First-principles data

low-density non-crystalline InGaZnO₄ (mass density 5.24 g/cm³), In atom (bonded to 5 O; to 6 O without the defect; 2.49 Å from the defect) at an O vacancy (charge 0; the missing O was bonded to 2 In, 1 Ga and 1 Zn; nearest metals Ga at 1.6 Å, Zn at 1.7 Å, In at 2.5 Å, In at 3.2 Å and Ga at 3.8 Å) by r2SCAN (remark: such values missed their lab check, which had only other elements; a learned potential made the glass) -> quadrupole coupling C_Q of ¹¹⁵In -254 MHz, field-gradient asymmetry η 0.22
indium zinc oxide (amorphous, 2 In per 1 Zn), In atom (bonded to 4 O and 1 H; to 5 O without the defect; 2.22 Å from the defect) at an O vacancy holding two H (charge 0; as two H on metals; the missing O was bonded to 4 In; nearest metals In at 2.1 Å, In at 2.2 Å, In at 2.7 Å, In at 3.0 Å and In at 3.5 Å) by HSE06 on r2SCAN geometries (remark: such values missed their lab check, which had only other elements; a learned potential made the glass; the structure isn't a minimum in HSE06) -> quadrupole coupling C_Q of ¹¹⁵In 197 MHz
amorphous In2O3, In atom (bonded to 6 O at 2.10 to 2.27 Å), defect-free, quenched sample 1 by LAK on r2SCAN geometries (remark: such values missed their lab check, which had only other elements; a learned potential made the glass) -> quadrupole coupling C_Q of ¹¹⁵In -78 MHz
amorphous In-Ga-Zn oxide (In:Ga:Zn = 3:1:2), In atom (bonded to 6 O at 2.06 to 2.33 Å), defect-free, quenched sample 1 by r2SCAN with semicore states (remark: such values missed their lab check, which had only other elements; a learned potential made the glass) -> quadrupole coupling C_Q of ¹¹⁵In 197 MHz
indium gallium oxide (amorphous, 1 In per 1 Ga), In atom (bonded to 6 O; 3.28 Å from the defect) at interstitial H (charge -1; as H on metal; nearest metals Ga at 1.7 Å, In at 2.0 Å, Ga at 2.7 Å, In at 3.3 Å and In at 3.3 Å) by r2SCAN (remark: such values missed their lab check, which had only other elements; a learned potential made the glass; usually not the lowest form at this charge; the sign means little, as η is near 1) -> quadrupole coupling C_Q of ¹¹⁵In 190 MHz, field-gradient asymmetry η 0.95
amorphous In-Ga-Zn oxide (In:Ga:Zn = 2:1:1), In atom (bonded to 5 O; 3.85 Å from the defect) at interstitial H (charge +1; as a hydroxyl; nearest metals In at 2.4 Å, In at 2.5 Å, Ga at 2.6 Å, In at 2.8 Å and In at 3.0 Å) by r2SCAN (remark: such values missed their lab check, which had only other elements; a learned potential made the glass) -> quadrupole coupling C_Q of ¹¹⁵In 264 MHz, field-gradient asymmetry η 0.60
amorphous multicomponent oxide with In, Ga and Zn cations in a mole ratio of 4:2:3, In atom (bonded to 5 O at 2.05 to 2.35 Å), quenched, defect-free, sample ID 6 by r2SCAN with semicore states (remark: such values missed their lab check, which had only other elements; a learned potential made the glass) -> quadrupole coupling C_Q of ¹¹⁵In -226 MHz
amorphous multicomponent oxide with In, Ga and Zn cations in a mole ratio of 1:1:2, In atom (bonded to 5 O; to 6 O without the defect; 3.81 Å from the defect) at interstitial H (charge -1; as H on metal; nearest metals Zn at 1.7 Å, In at 1.9 Å, Zn at 2.7 Å, Ga at 2.9 Å and Zn at 3.4 Å) by r2SCAN (remark: such values missed their lab check, which had only other elements; a learned potential made the glass; usually not the lowest form at this charge; includes a lasting rearrangement of the glass) -> quadrupole coupling C_Q of ¹¹⁵In -308 MHz, field-gradient asymmetry η 0.28
amorphous In-Ga-Zn oxide (In:Ga:Zn = 2:3:1), In atom (bonded to 6 O; 3.57 Å from the defect) at an O vacancy holding two H (charge 0; as two H on metals; the missing O was bonded to 1 In and 2 Ga; nearest metals Ga at 1.8 Å, In at 2.1 Å, Ga at 2.5 Å, Zn at 3.3 Å and Ga at 3.4 Å) by r2SCAN (remark: such values missed their lab check, which had only other elements; a learned potential made the glass) -> quadrupole coupling C_Q of ¹¹⁵In 119 MHz, field-gradient asymmetry η 0.72
amorphous In-Ga-Zn oxide (In:Ga:Zn = 4:1:1), In atom (bonded to 6 O at 2.06 to 2.53 Å), defect-free, quenched sample 1 by r2SCAN (remark: such values missed their lab check, which had only other elements; a learned potential made the glass) -> quadrupole coupling C_Q of ¹¹⁵In -139 MHz, field-gradient asymmetry η 0.63
amorphous In-Ga-Zn oxide (In:Ga:Zn = 5:1:6), In atom (bonded to 6 O; 3.46 Å from the defect) at interstitial H (charge -1; as H on metal; nearest metals In at 1.9 Å, In at 1.9 Å, In at 2.8 Å, Zn at 3.0 Å and Zn at 3.2 Å) by LAK on r2SCAN geometries (remark: such values missed their lab check, which had only other elements; a learned potential made the glass; usually not the lowest form at this charge) -> quadrupole coupling C_Q of ¹¹⁵In 317 MHz
indium gallium oxide (amorphous, 3 In per 1 Ga), In atom (bonded to 5 O; to 6 O without the defect; 2.42 Å from the defect) at an O vacancy (charge 0; the missing O was bonded to 4 In; nearest metals In at 1.8 Å, In at 2.2 Å, In at 2.3 Å, In at 2.4 Å and Ga at 3.6 Å) by LAK on r2SCAN geometries (remark: such values missed their lab check, which had only other elements; a learned potential made the glass) -> quadrupole coupling C_Q of ¹¹⁵In -236 MHz
indium zinc oxide (amorphous, 1 In per 3 Zn), In atom (bonded to 6 O; 2.53 Å from the defect) at interstitial H (charge +1; as a hydroxyl; nearest metals Zn at 2.4 Å, Zn at 2.4 Å, Zn at 2.4 Å, In at 2.5 Å and In at 2.7 Å) by HSE06 on r2SCAN geometries (remark: such values missed their lab check, which had only other elements; a learned potential made the glass) -> quadrupole coupling C_Q of ¹¹⁵In -224 MHz
amorphous multicomponent oxide with In, Ga and Zn cations in a mole ratio of 1:3:2, In atom (bonded to 5 O at 2.04 to 2.61 Å), quenched, defect-free, sample ID 1 by HSE06 on r2SCAN geometries (remark: such values missed their lab check, which had only other elements; a learned potential made the glass) -> quadrupole coupling C_Q of ¹¹⁵In 278 MHz
amorphous multicomponent oxide with In, Ga and Zn cations in a mole ratio of 10:1:1, In atom (bonded to 6 O; 3.34 Å from the defect) at an O vacancy holding one H (charge -1; as H on metal; the missing O was bonded to 3 In; nearest metals In at 2.1 Å, In at 2.2 Å, In at 2.3 Å, In at 2.6 Å and In at 3.6 Å) by r2SCAN (remark: such values missed their lab check, which had only other elements; a learned potential made the glass; it may ionize in a larger cell; metals trap two of the electrons, and in HSE06 such forms are almost never as stable as charge +1; the sign means little, as η is near 1) -> quadrupole coupling C_Q of ¹¹⁵In 122 MHz, field-gradient asymmetry η 0.99
amorphous In-Ga-Zn oxide (In:Ga:Zn = 5:1:3), In atom (with a share of the trapped electrons; neighbours O at 2.15, 2.19, 2.23 and 2.34 Å; nearest metal Zn at 2.61 Å; 3.88 Å from the defect) at interstitial H (charge -1; as a hydroxyl; nearest metals Zn at 2.3 Å, Zn at 2.6 Å, Zn at 2.6 Å, In at 2.7 Å and Ga at 3.0 Å) by LAK on r2SCAN geometries (remark: such values missed their lab check, which had only other elements; a learned potential made the glass; it may ionize in a larger cell; metals trap two of the electrons, and in HSE06 such forms are almost never as stable as charge +1) -> quadrupole coupling C_Q of ¹¹⁵In -183 MHz, field-gradient asymmetry η 0.13
indium zinc oxide (amorphous, 1 In per 1 Zn), In atom (bonded to 5 O at 2.09 to 2.19 Å), quenched, defect-free, sample ID 3 by r2SCAN (remark: such values missed their lab check, which had only other elements; a learned potential made the glass; the sign means little, as η is near 1) -> quadrupole coupling C_Q of ¹¹⁵In 142 MHz, field-gradient asymmetry η 0.90
indium gallium oxide (amorphous, 1 In per 2 Ga), In atom (bonded to 6 O at 2.01 to 2.55 Å), quenched, defect-free, sample ID 1 by r2SCAN (remark: such values missed their lab check, which had only other elements; a learned potential made the glass) -> quadrupole coupling C_Q of ¹¹⁵In -238 MHz, field-gradient asymmetry η 0.86
amorphous In-Ga-Zn oxide (In:Ga:Zn = 3:1:1), In atom (bonded to 5 O at 2.08 to 2.36 Å), defect-free, quenched sample 4 by r2SCAN (remark: such values missed their lab check, which had only other elements; a learned potential made the glass) -> quadrupole coupling C_Q of ¹¹⁵In -169 MHz, field-gradient asymmetry η 0.67
amorphous multicomponent oxide with In, Ga and Zn cations in a mole ratio of 2:1:3, In atom (bonded to 5 O; to 4 O without the defect; 2.72 Å from the defect) at interstitial H (charge -1; as a hydroxyl; nearest metals Zn at 2.4 Å, Zn at 2.6 Å, In at 2.7 Å, In at 2.7 Å and Zn at 2.8 Å) by LAK on r2SCAN geometries (remark: such values missed their lab check, which had only other elements; a learned potential made the glass; it may ionize in a larger cell; metals trap two of the electrons, and in HSE06 such forms are almost never as stable as charge +1; includes a lasting rearrangement of the glass) -> quadrupole coupling C_Q of ¹¹⁵In -267 MHz
indium zinc oxide (amorphous, 5 In per 1 Zn), In atom (bonded to 5 O at 2.08 to 2.28 Å) (the lower in coupling of 2 such), quenched, defect-free, sample ID 1 by r2SCAN with semicore states (remark: such values missed their lab check, which had only other elements; a learned potential made the glass) -> quadrupole coupling C_Q of ¹¹⁵In -275 MHz